Computed values

We ran MACE-MPA-0 (machine-learned potential) on a neutral Te vacancy (4-fold site) in CsUTiTe5 (Pmma) (32-atom cell, from the pure elements) and found that its formation energy E_f is 1.00 eV.
We ran HSE06+D3(BJ) on a neutral Nb interstitial in TaNb2MoS8 (P-6m2) (48-atom cell, from the pure elements) (remark: doubtful: it includes the strain energy of another functional's geometry) and found that its formation energy E_f is -2.81 eV.
When Sn4Rh3 (100) (C2/m) (film 18.8 angstroms in thickness) is calculated with r2SCAN meta-GGA, the density of electronic states g(E) within roughly 0.2 eV on either side of the Fermi level is 0.441 states/eV per atom.
We ran r2SCAN meta-GGA on MoNb3CN2 (Immm) and found that its density of electronic states g(E) within roughly 0.2 eV on either side of the Fermi level is 0.371 states/eV per atom.
We ran r2SCAN+D3(BJ) on the neutral O self-interstitial in TaTiVO6 (P42nm) (supercell size: 36 atoms, reference: pure elements) and found that its formation energy E_f is 1.18 eV.
When AlMoWTi (110) (F-43m) (film 6.6 angstroms in thickness) is calculated with r2SCAN+SOC, the density of electronic states g(E) within roughly 0.2 eV on either side of the Fermi level is 0.767 states/eV per atom.
We ran r2SCAN meta-GGA on Te at the As position in MgBa2As2 (Ibam) (1/12 substitution) and found that its lattice parameter along the a axis is 7.186 Å, its unit-cell parameter b is 13.54 Å, its length of lattice vector c is 6.682 Å, its average distance from the dopant site to its 2 nearest neighbors is 2.929 Å and its relative variation of the volume per atom is 1.063 %.
When FeCaBa2O6 (Fm-3m) is calculated with MACE-MPA-0 (machine-learned potential), the longitudinal wave speed cL in a polycrystal is 5.330 km/s, the vt (polycrystal) is 2.845 km/s and the θD from elastic constants is 387.9 K.
We ran HSE06 hybrid DFT on NaGeSbTe3 (Cm) and found that its calculated E_gap is 1.11 eV.
When low-temperature orthorhombic sodium cyanide (Pmmn) is calculated with HSE06 hybrid DFT, the calculated Eg (direct) is 7.078 eV.
When lanthanum aluminate (Imma) is calculated with vdW-DF-cx (remark: doubtful), the harmonic mean of the directional hole effective masses is 1.549 m_e.
When Cd at the Ni position in A15 NiV3 (1/8 substitution) is calculated with r2SCAN meta-GGA, the lattice parameter along the a axis is 4.671 Å, the average distance from the dopant site to its 12 nearest neighbors is 2.701 Å and the relative variation of the volume per atom is 2.326 %.